According to rev-vdW-DF2//r²SCAN+rVV10, OH on GaN(0001) with one in four top Ga atoms left bare and the other three H-capped (molecularly adsorbed at 0.95 per nm²) (remark: not checked against measurements; a self-trapped state could be lower; the gap nearly closes, so it's sensitive to the cell and method; the slab has an unscreened polarization field; at best metastable, as a reacted form is lower in r2SCAN+rVV10; a bond of the surface opens) has an adsorption energy (negative if bound) of -2.23 eV. At the PBEsol on HSE06 geometries level, an Al vacancy defect paired with Zr substituting for Al in wurtzite AlN (No. 186) (charge 0, spin 1, about Cs symmetry, nucleus: N with 4 Al at 1.89 to 1.90 Å, 2.89 Å from the atom with the most spin, mean of 2 alike) shows an isotropic ¹⁴N hyperfine coupling a of 1.55 MHz, an axial ¹⁴N hyperfine coupling b (A∥ = a + 2b) of 1.40 MHz, a quadrupole coupling eQVzz/h of ¹⁴N of -0.07 MHz and a net spin on the atom (in its Voronoi cell) of 0.051 electrons. At the r²SCAN+rVV10//rev-vdW-DF2 level, the reaction N2H4* → NH2NH* + H* on Ru(10-15) precovered with 2.4 Me-amd per nm² (1.69 nm² cell, Me-amd: N,N'-dimethylacetamidinate) (remark: not checked against measurements) shows a reaction energy (each species adsorbed separately) of -0.48 eV. At the r²SCAN+rVV10 level, a short-circuited TiC(111)/Ga0.67Sc0.33N(0001)/TiC(111) capacitor with a wurtzite film and Ti-terminated electrodes (8 cation monolayers, zigzag cation ordering, rock-salt TiC electrodes strained to the film's in-plane lattice, single-domain, planes counted in the direction of P) (remark: not checked against measurements; the electrode is strained by up to 6.3%; an interface reacted) shows an out-of-plane polar cation-anion offset in cation plane 1 of 1.15 Å, an out-of-plane polar cation-anion offset in cation plane 2 of 0.58 Å, an out-of-plane polar cation-anion offset in cation plane 3 of 0.56 Å, an out-of-plane polar cation-anion offset in cation plane 4 of 0.57 Å, an out-of-plane polar cation-anion offset in cation plane 5 of 0.60 Å and an out-of-plane polar cation-anion offset in cation plane 6 of 0.59 Å. According to RPBE on r²SCAN geometries, a lattice F atom given an initial recoil energy in AlF3 (α-AlF3, CN = 2 (Al), 176 atoms, 0 K, knock-on ~3° from [-1010], 78° from the closest bond, miss distance 0.2 Å to the F atom 3.4 Å in front, one MD run with 20.6 eV PKA energy) (remark: not checked against measurements) has a potential energy over the perfect crystal's (at the trajectory's highest frame) of 14.01 eV. At the GGA-PBEsol level, a suspended 0.46 nm diameter [110]-oriented nanowire of Ni (No. 225) (4-atom repeat unit) (remark: this method missed its lab check on elements' work functions) shows a work function of 4.65 eV. According to LAK on r²SCAN geometries, an H atom (of a hydroxyl; nearest O at 0.981 and 1.99 Å; its O has In at 2.19 Å (which has 6 O), In at 2.23 Å (6 O), Ga at 2.24 Å (6 O)) at interstitial H (charge -1; as a hydroxyl; nearest metals Ga at 2.6 Å, In at 2.7 Å, In at 2.7 Å, In at 2.8 Å and Ga at 3.0 Å) in indium gallium oxide (amorphous, 2 In per 1 Ga) (remark: such values missed their lab check, which had only other elements; a learned potential made the glass; it may ionize in a larger cell; metals trap two of the electrons, and in HSE06 such forms are almost never as stable as charge +1) has a quadrupole coupling C_Q of ²H of 0.248 MHz and a field-gradient asymmetry η of 0.04. At the r²SCAN on HSE06 geometries level, interstitial vanadium paired with an Au substitutional in diamond cubic Si (No. 227) (charge +2, spin 1, about C2v symmetry, nucleus: Si with 4 Si at 2.34 to 2.35 Å, 4.8 Å from the atom with the most spin, mean of 2 alike) shows a net spin on the atom (in its Voronoi cell) of 0.019 electrons. According to HSE06 hybrid DFT, interstitial K in CaF2 (No. 225) (remark: the guest may have taken a host atom's site; this charge state isn't settled) has a distance from the K atom to its nearest neighbour, F (charge -1) of 2.40 Å. According to r²SCAN+rVV10, Nb impurity replacing Hf at the 180° DW on (100) in the polar o-phase (Pca2_1) of HfO2 (tetragonal distortion reversed and polar layers not offset, charge +1, defect at fractional (0, 0, 0) of the non-polar parent cell, areal density one defect per 51 Å² of wall) (remark: not checked against measurements; uncorrected for its images' field, which can attract the wall) has a binding energy to the wall (positive if they attract) of 0.093 eV and a size of its energy difference between the two domains of 0.001 eV. According to HSE06-D3(BJ)//r²SCAN+rVV10 with a CCSD(T) cluster correction, the etch step (*C)2(*CH)CH + Cl(g) → (*C)2(*CH)C• + HCl(g) (Cl• taking H) on diamond(100)-(2×1) with H on both atoms of every dimer, one each (1.01 nm² surface cell) (remark: not checked against measurements; the gas has taken charge in one state, which semilocal DFT tends to put too low; without the halogen atom's spin-orbit coupling) has an adsorption energy before reaction (negative if bound) of -0.42 eV. At the LAK on r²SCAN geometries level, a Ga atom (bonded to 4 O; 3.20 Å from the defect) at interstitial H (charge -1; as H on metal; nearest metals Zn at 1.7 Å, Zn at 1.7 Å, Ga at 3.1 Å, Ga at 3.2 Å and Ga at 3.4 Å) in gallium zinc oxide (amorphous, 1 Ga per 1 Zn) (remark: such values missed their lab check; a learned potential made the glass; usually not the lowest form at this charge) shows a quadrupole coupling C_Q of ⁷¹Ga of 33.5 MHz.